Simulation summary

We ran PET-OMat-S (machine-learned potential) on tetragonal BeCdS4Zn2 [I-42m, no. 121] and found that its C44 is 45.12 GPa, its isotropic Poisson ratio (VRH) is 0.291, its speed of sound (longitudinal, polycrystalline) is 5.358 km/s, its polycrystalline transverse sound velocity is 2.907 km/s and its elastic-constant Debye temperature T_D is 356.9 K.

When tetragonal CuNbTaW [P4mm, no. 99] is calculated with SevenNet-0 (machine-learned potential), the C44 is 27.68 GPa, the isotropic Poisson ratio (VRH) is 0.435, the speed of sound (longitudinal, polycrystalline) is 4.063 km/s, the polycrystalline transverse sound velocity is 1.377 km/s and the elastic-constant Debye temperature T_D is 184.1 K.

When rhombohedral BaMgPd2 [R-3m, no. 166] is calculated with MACE-MPA-0 (machine-learned potential), the C44 is 16.50 GPa, the isotropic Poisson ratio (VRH) is 0.291, the speed of sound (longitudinal, polycrystalline) is 3.358 km/s, the polycrystalline transverse sound velocity is 1.824 km/s and the elastic-constant Debye temperature T_D is 205.4 K.

When tetragonal Cu2Ge4TaTi [P4mm, no. 99] is calculated with PET-OMat-S (machine-learned potential), the C44 is 78.97 GPa, the isotropic Poisson ratio (VRH) is 0.312, the speed of sound (longitudinal, polycrystalline) is 4.775 km/s, the polycrystalline transverse sound velocity is 2.497 km/s and the elastic-constant Debye temperature T_D is 335.3 K.

We ran PET-OMAD-S (machine-learned potential) on BaCdBiBr [R-3m] and found that its C44 is 7.75 GPa, its isotropic Poisson ratio (VRH) is 0.343, its speed of sound (longitudinal, polycrystalline) is 2.617 km/s, its polycrystalline transverse sound velocity is 1.280 km/s and its elastic-constant Debye temperature T_D is 131.1 K.

We ran PET-OMat-S (machine-learned potential) on rhombohedral Ga3PtTa2 [R-3m, no. 166] and found that its C44 is 77.75 GPa, its isotropic Poisson ratio (VRH) is 0.301, its speed of sound (longitudinal, polycrystalline) is 4.573 km/s, its polycrystalline transverse sound velocity is 2.439 km/s and its elastic-constant Debye temperature T_D is 323.5 K.

We ran HISS on cubic AgAuCaSr [F-43m, no. 216] and found that its C44 is 13.05 GPa, its isotropic Poisson ratio (VRH) is 0.322, its speed of sound (longitudinal, polycrystalline) is 2.896 km/s, its polycrystalline transverse sound velocity is 1.483 km/s and its elastic-constant Debye temperature T_D is 163.6 K.

When tetragonal GaNiRu2 [P4/mmm, no. 123] is calculated with PET-OMat-S (machine-learned potential), the C44 is 154.7 GPa, the isotropic Poisson ratio (VRH) is 0.314, the speed of sound (longitudinal, polycrystalline) is 5.772 km/s, the polycrystalline transverse sound velocity is 3.004 km/s and the elastic-constant Debye temperature T_D is 424.5 K.

When tetragonal CaGa4Ti2 [I4/mmm, no. 139] is calculated with PET-OMAD-S (machine-learned potential), the C44 is 45.26 GPa, the isotropic Poisson ratio (VRH) is 0.258, the speed of sound (longitudinal, polycrystalline) is 4.986 km/s, the polycrystalline transverse sound velocity is 2.849 km/s and the elastic-constant Debye temperature T_D is 364.9 K.

When tetragonal PtRuScSn [I-4m2, no. 119] is calculated with PET-MAD-S 1.6 (machine-learned potential), the C44 is 79.01 GPa, the isotropic Poisson ratio (VRH) is 0.306, the speed of sound (longitudinal, polycrystalline) is 4.744 km/s, the polycrystalline transverse sound velocity is 2.507 km/s and the elastic-constant Debye temperature T_D is 325.9 K.

We ran PET-OMAD-S (machine-learned potential) on Nb2Ge [P-62m] and found that its C44 is 79.66 GPa, its isotropic Poisson ratio (VRH) is 0.333, its speed of sound (longitudinal, polycrystalline) is 5.528 km/s, its polycrystalline transverse sound velocity is 2.765 km/s and its elastic-constant Debye temperature T_D is 360.7 K.

We ran PET-OMAD-S (machine-learned potential) on rhombohedral Bi4CdGa4Se [R3m, no. 160] and found that its C44 is 13.92 GPa, its isotropic Poisson ratio (VRH) is 0.329, its speed of sound (longitudinal, polycrystalline) is 3.004 km/s, its polycrystalline transverse sound velocity is 1.517 km/s and its elastic-constant Debye temperature T_D is 161.2 K.

We ran MACE-MPA-0 (machine-learned potential) on tetragonal CoEuMoP2 [I-4m2, no. 119] and found that its C44 is 47.84 GPa, its isotropic Poisson ratio (VRH) is 0.195, its speed of sound (longitudinal, polycrystalline) is 3.865 km/s, its polycrystalline transverse sound velocity is 2.380 km/s and its elastic-constant Debye temperature T_D is 307.4 K.

When rhombohedral As2Ga3InSb2 [R3m, no. 160] is calculated with PET-OMat-S (machine-learned potential), the C44 is 24.62 GPa, the isotropic Poisson ratio (VRH) is 0.255, the Vickers hardness predicted by an empirical model is 4.234 GPa, the speed of sound (longitudinal, polycrystalline) is 4.032 km/s, the polycrystalline transverse sound velocity is 2.312 km/s and the elastic-constant Debye temperature T_D is 250.7 K.

We ran PET-OMAD-S (machine-learned potential) on hexagonal C2PSnTi4 [P-6m2, no. 187] and found that its C44 is 125.1 GPa, its isotropic Poisson ratio (VRH) is 0.232, its speed of sound (longitudinal, polycrystalline) is 7.121 km/s, its polycrystalline transverse sound velocity is 4.207 km/s and its elastic-constant Debye temperature T_D is 584.8 K.

When trigonal Al3LaN6Sc2 [P3m1, no. 156] is calculated with PET-OMAD-S (machine-learned potential), the C44 is 100.7 GPa, the isotropic Poisson ratio (VRH) is 0.262, the speed of sound (longitudinal, polycrystalline) is 8.207 km/s, the polycrystalline transverse sound velocity is 4.661 km/s and the elastic-constant Debye temperature T_D is 703.0 K.